Calculated properties

Formula & System & Method & Distance between the hydrogen solute and its closest copper neighbor [Å] & Bader charge of solute H [e] & V_Vor(H solute) [Å^3] \\
\hline
H-doped Cu Σ5 (310)[001] symmetric tilt grain boundary (fcc) & lowest-energy site, one solute atom per 0.81 nm² & r2SCAN meta-GGA & 1.77 & -0.29 & 7.3 \\